Calculated properties

Formula	Symmetry	Theory	Remark	one-third of the trace of the high-frequency dielectric tensor	n∞ (orientational average)
tetragonal Mg4Na2Cs2SbAs3	I4mm	PBEsol	doubtful	7.553	2.748